Computed values

formula, symmetry, case, experiment, method, remark, result
amorphous 4:2:3 indium-gallium-zinc oxide, -, "Zn atom (bonded to 4 O; 2.69 Å from the defect) at interstitial H (charge +1; as a hydroxyl; nearest metals Ga at 2.4 Å, Zn at 2.5 Å, In at 2.5 Å, Zn at 2.7 Å and In at 2.7 Å)", -, HSE06 on r2SCAN geometries, such values missed their lab check; a learned potential made the glass, ⁶⁷Zn NQCC (C_Q) 26.4 MHz
triclinic Ti4O7, "P-1, triclinic", -, formation enthalpy -3389.6 kJ/mol (298 K), optB88-vdW//rev-vdW-DF2, not checked against measurements; open d shells are described poorly without a U, enthalpy of formation -3.3 eV per atom
neutral N atom interacting with a neutral Br atom in vacuum, -, "lowest-energy electronic solution found, head-on encounter, energy as E_CM", -, scalar-relativistic r2SCAN, not checked against measurements, r_min at 1 eV 1.390 angstrom; r_min at 3 eV 1.328 angstrom; r_min at 10 eV 1.203 angstrom; r_min at 30 eV 1.040 angstrom; r_min at 100 eV 0.824 angstrom; r_min at 300 eV 0.603 angstrom
beta-Si3N4, "P6_3/m, hexagonal", "C substituting for N, N site at Wyckoff position 2c (3-fold axis), -1 charge state, defect density 1e20 cm⁻³, RTA at 300 K, excluding phonon scattering by free electrons or holes", -, PBEsol (partly with r2SCAN force constants) + T-matrix and Boltzmann transport, the same calculation in r2SCAN missed its lab check on dopants that give free carriers; the defect's scattering is probably a little low; the change in the bonds probably reaches beyond the atoms calculated; this method makes the pure crystal's conductivity far too high, vibrational frequency below which modes carry 50% of the phonon heat flux 4.5 THz; MFP below which phonons contribute 50% of the lattice thermal conductivity 220 nm
HCl decomposition (HCl* → Cl* + H*) over C-modified Mo(110) with 5.3 C adatoms per nm², -, 1.12 nm² of surface per periodic cell, -, harmonic transition-state theory on rev-vdW-DF2, this method missed its lab check on clean surfaces' barriers; the surface itself rearranges; the layer rearranges into a lower form than its reference; the layer has a lower arrangement that the search missed; the saddle is mainly another motion than the bond's breaking, "log10(k_rev/s⁻¹) at 300 °C, per site at unit coverages -8.2"
the 180° domain wall on (100) in polar orthorhombic (Pca21) Hf0.5Zr0.5O2, -, "with the tetragonal pattern reversed and the polar layers in register, cations ordered in planes that alternate along b", -, HSE06 on r2SCAN+rVV10 geometries, not checked against measurements, "domain wall energy density 292.3 mJ/m²; domain-wall migration barrier for a one-step move of the whole wall, oxygen crossing the cation plane 49.4 mJ/m²"
initially bare bixbyite In2O3(111) surface after replacement of 6.8 O/nm² with F (2 F per O replaced), -, "removal of one surface atom as InF3(g), simulation cell with a 1.78 nm² cross-section parallel to the surface", -, rev-vdW-DF2//r2SCAN+rVV10, "not checked against measurements; a rebuilt layer, which a real surface needn't reach; an upper bound", "ΔE_rem (minimum over sites found, any ligands supplied by the surface) 4.73 eV"
InSb, F-43m, "slip by 1/2[1-10] on (111), in the shuffle set, under 3% compressive strain along the plane's normal, counting the work against that constant stress", -, HSE06 on r2SCAN geometries, not checked against measurements; the cell has little or no gap, γ_us (normal and lateral relaxation) 673 mJ/m²
Ta in place of one Pd atom 2.3 Å below the Pd(111) surface, -, -, -, RPBE on rescaled rev-vdW-DF2 geometries, the same calculation in rev-vdW-DF2 missed its lab check on pure metals, E_f(Ta_Pd) with respect to solid Ta and Pd -3.30 eV; E_segr from a like site at 4.5 Å depth to this site (negative if exothermic) -0.27 eV
solid Ga(C3H9OP)Cl3 (C3H9OP has SMILES CP(C)(C)=O), -, "molecular crystal, space group Cc, 2 formula units per primitive cell", -, rev-vdW-DF2, this method missed its lab check on differences between like compounds; this functional's sublimation energies depend on the pseudopotentials, magnitude of the static lattice energy (vibrations neglected) 123.1 kJ/mol; ΔH_subl at T = 298 K 119.0 kJ/mol; ΔE (crystal → unrelaxed gas-phase molecules) 147.1 kJ/mol; energy change upon gas-phase geometry optimization of a molecule extracted from the crystal -24.0 kJ/mol
cubic Y2O3, "Ia-3, cubic", "pair made of Si substituting for Y and an O self-interstitial, charge +1, on the Y site with 6 O at 2.25 to 2.33 Å, atom: Y with 7 O at 2.23 to 2.62 Å, 2.6 Å from the defect", -, PBEsol ΔSCF on r2SCAN geometries, "such values missed their lab check, which had only other elements", Y 3d XPS chemical shift vs. the equivalent site in the defect-free crystal 0.35 eV; Y 3d core-level binding energy shift relative to the average over Y sites in the perfect crystal 0.32 eV
gaseous COI2, -, name: diiodooxocarbon, -, r2SCAN-D4//ωB97X-D3(BJ), -, adiabatic ionization potential 9.39 eV
hexagonal La2O3, -, "vacant O site, charge -2, spin 1, on the O site with 4 La at a mean 2.39 Å, about C3v symmetry, nucleus: O with 4 La at 2.34 to 2.43 Å, 4.64 Å from the atom with the most spin, mean of 3 alike", -, DD-PBE0 on HSE06 geometries, -, isotropic ¹⁷O hyperfine constant A_iso -0.75 MHz; ¹⁷O anisotropic hfi parameter (A∥ − a)/2 -0.93 MHz; electric quadrupole interaction constant eQV_zz/h of O-17 -0.62 MHz; spin-up minus spin-down electron count in the atom's Voronoi cell 0.033 electrons
Ge-H cleavage reaction between F⁻(aq) and the GeH(SiH3)F-H cluster model of SiGe, -, "3 extra explicit H2O, [etchant] = 1 M, associative pathway", -, LC-ωPBE-D3(BJ)/SMD//B3LYP-D4, this method missed its lab check, "free energy of the pre-reaction complex with respect to the isolated reactants at 25 °C 37.6 kJ/mol; Gibbs free energy of the first transition state (Ge-O bond formation and 2 H transfers) relative to the separated reactants at 25 °C 63.5 kJ/mol; G_rel of the intermediate (adduct, 25 °C, separated reactants as reference) 37.7 kJ/mol; Gibbs energy of the second transition state relative to the separated reactants (Ge-F forms, Ge-H breaks and 2 H transfers, 25 °C) 147.6 kJ/mol; ΔG of the product complex vs. separated reactants (25 °C) 4.5 kJ/mol"
"beryllium-doped HfO2, antipolar orthorhombic phase (Pbca), 3.12% of cation sites doped, 1.56% of oxygen sites vacant as compensation", -, "no applied stress, one SQS realization with cell contents Hf31BeO63", -, r2SCAN+rVV10, -, effective coordination number of beryllium 3.0; average bond length l_av of Be 1.575 angstrom; effective coordination number of hafnium 6.7; average bond length l_av of Hf 2.129 angstrom; effective coordination number of oxygen 3.3; average bond length l_av of O 2.103 angstrom
"thermal ALD of TiAl on Al-terminated γ-TiAl(110) from Ti(N(CH3)2)4, then Al(CH3CH(CH2)CH3)3", -, "doses: 10 Pa for 2 s then 100 Pa for 10 s, with 5 s purges", -, a mean-field microkinetic model on rev-vdW-DF2 (worse than guessing on published processes), "this model missed its lab check; the model has no sink for the precursor's carbon, so any that stays limits growth; saturation is unsure, as dense layers rebuild the surface; no growth of TiAl, with solid TiC favoured; that may be false, as this functional puts deposition too far uphill", net growth per cycle (GPC) of Al at 100 °C 0.00 atoms/nm²; net growth per cycle (GPC) of Ti at 100 °C 0.00 atoms/nm²